With the Bethe-Salpeter equation (on r2SCAN's bands), we obtain for TlBiF4 (space group P4/mmm) a binding energy of the lowest singlet exciton by the Bethe-Salpeter equation of 0.852 eV, a height of the first bright exciton above the lowest singlet of 0.000 meV, a total oscillator strength of the first bright exciton of 4.36 per nm³, a best-polarised oscillator strength of the first bright exciton of 6.5 per nm³ and a height of the lowest singlet exciton above the lowest triplet of 680.8 meV.
Calculations on RbAsS2 (space group Cc) with rev-vdW-DF2 yield a density of 3.00 g/cm³ and an energy above competing phases of 30 meV/atom.
With vdW-DF-cx, we obtain for ErTeI (space group Pmmn) (remark: 4f moments left out) a net moment of 0.00 μB/atom.
Calculations on RbNa₂As (space group Fm3̄m, no. 225) with DFT-r2SCAN yield a density of 3.26 g/cm³, an energy above competing phases of 43 meV/atom and a cohesive energy of 1.91 eV/atom.
Calculations on sodium metaantimonite (space group C2/c, no. 15) with r2SCAN, of the electrons alone, at long wavelengths yield a refractive index of 2.020 and a birefringence of 0.215.
With DFT-r2SCAN, we obtain for KF₃ (space group I4/mcm, no. 140) an energy of formation of -1.55 eV/atom.
With r2SCAN, of the electrons alone, at long wavelengths, we obtain for Ag2GeS3 (space group Cmc21) a birefringence of 0.146 and a refractive index of 2.688.
With linear response in PBEsol, we obtain for BaTl₂Ga₂ (space group I4/mmm, no. 139) an electron-phonon coupling λ of 0.41.
Calculations on aluminum orthovanadate (space group Cmm2, no. 35) (without spin polarization) with r2SCAN+rVV10 yield an energy of formation of -2.86 eV/atom.
With DFT-r2SCAN, we obtain for glaserite-type thallous molybdate a theoretical least direct gap of 3.60 eV.
Calculations on yttrium monoselenide (space group R3m, no. 160) with phonons alone in r2SCAN, at 300 K yield a mean free path of electrons at 300 K of 11.0 nm.
With r2SCAN+D4, we obtain for LaAsTe4 (space group P4mm) (no spin) a volume of 30.8 Å³/atom.
With r2SCAN, of the electrons alone, we obtain for half-Heusler yttrium platinum antimonide a refractive index of 4.232 and a birefringence of 0.000.
Calculations on Cd5Te4Cl2 (space group C2/c) with r2SCAN+rVV10, averaged at 300 K yield a mean hole mass of 0.80 mₑ.
Calculations on Ag2CdGeSe4 (space group I-4) with r2SCAN+rVV10, averaged at 300 K yield a mean hole mass of 0.85 mₑ.
Calculations on Sr2ZrSi3O10 (space group P-1) with DFT-HSE06 yield a theoretical band gap of 6.09 eV.
With r2SCAN+D4, we obtain for YBi2O3Cl3 (space group Pmmn) a net moment of 0.00 μB/atom.
With r2SCAN+rVV10, we obtain for HfSnTe4 (space group Pmn21) a theoretical Kane energy of the transition across the least direct gap of 0.02 eV and a theoretical height of the onset of absorption above the band gap of 0.38 eV.
With DFT-r2SCAN, we obtain for LiMgRh3Zn (space group P-6) a volume of 13.8 Å³/atom.
Calculations on CaCdI₄ (space group P2/m, no. 10) with r2SCAN+rVV10 yield a hole mass in the heaviest direction of 4.98 mₑ, a holes' distance to the next band at their edge of 0.14 eV, an electrons' least distance to the next band, among the states near their edge of 1.47 eV, a holes' least distance to the next band, among the states near their edge of 0.00 eV, an electron mass in the lightest direction within the layers of 0.37 mₑ and a ratio of the heaviest to the lightest electron mass within the layers of 1.6.
Calculations on Na₂TiO₃ (space group C2/m, no. 12) with DFT-r2SCAN yield a density of 3.55 g/cm³, an energy above competing phases of 10 meV/atom and a cohesive energy of 5.21 eV/atom. As measured, Na2TiO3 (phase not stated) has a density of 3.19 g/cm³.
Calculations on CaYbF4 (space group P4/nmm) with DFT-r2SCAN yield a net moment of 0.00 μB/atom.
Calculations on KCo₂As₂ (space group I4/mmm, no. 139) with DFT-PBEsol yield a volume of 18.6 Å³/atom.
Calculations on CdAlSiAs₃ (space group C222₁, no. 20) with r2SCAN+rVV10 yield a net moment of 0.00 μB/atom.